First-principles data

a regular Hf atom (as a self-trapping site) near the interface of HfO2/SiO2 on Si(001) (model 2) (5.0 Å into the amorphous HfO2 from interface 2, the first interface of SiO2 with HfO2, at a site bonded to 6 O, Fermi level at the VBM of Si) was studied in HISS (remark: one site in one model; not checked against measurements), where its charge-state 0 formation energy measured from the as-built neutral site equals 0.00 eV.
a regular Ge-Ge bond near the GeO2/Ge(001) interface (model 2) (0.3 Å into the Ge from interface 1, at a site bonded to 3 Ge + 1 O, Fermi level at the VBM of Ge) was studied in HSE06 (remark: one site in one model; not checked against measurements), where its charge-state +2 formation energy measured from the as-built neutral site equals 1.82 eV and its charge-state 0 formation energy measured from the as-built neutral site equals 0.00 eV.